First-principles data

| Crystal | Space group | Case | measured | Method | Result |
|---|---|---|---|---|---|
| ordered Sn₀.₅Si₀.₅As | P3m1, No. 156 | carriers: holes | - | HSE06 hybrid DFT | HSE06 hole effective mass along the lightest direction 0.10 m_0; maximum effective mass of holes over all directions with the HSE06 hybrid functional 0.84 m_0; assured hole density-of-states effective mass (HSE06) 0.40 m_0; hole Fermi surface complexity factor (HSE06) 2.1; assured valence-band Fermi surface complexity factor N_v*K* from HSE06 2.1; minimum same-k energy spacing between the topmost valence band and the next near the valence band maximum in HSE06 0.32 eV |
| V₂O₅ | P4₂/mbc, No. 135 | - | V2O5 (Pmmn): formation enthalpy -2.311 eV/atom (298 K) | r2SCAN+U | formation energy from the elements -2.27 eV/atom |
| gamma-GeTe | - | - | GeTe (amorphous): optical gap 0.7 eV (298 K, Tauc gap) | HSE06 hybrid DFT | calculated E_gap 0.53 eV |
| ZnSr₂As₂ | Ibam, No. 72 | (101) facet | - | r2SCAN+rVV10 | surface energy 0.77 J m⁻² |
| HgMg₂ | R3̄m, No. 166 | - | - | r2SCAN, for the best-conducting or the mean polarisation | ħω_p of the lowest plasmon (most conductive polarisation or polarisation average) 9.75 eV |
| Sc₂GeTe₃Se | R3m, No. 160 | - | - | r2SCAN meta-GGA | crystallographic density D_x 5.17 g/cm³; E_coh 4.12 eV/atom |
| HgBeGeSiAs₄ | I4̄, No. 82 | - | - | HSEsol | formation energy from the elements -0.14 eV/atom |
| TiCaCl₆ | R3̄, No. 148 | - | - | r2SCAN+rVV10 | crystallographic density D_x 2.55 g/cm³; energy relative to competing phases 43 meV per atom; E_coh 4.07 eV/atom |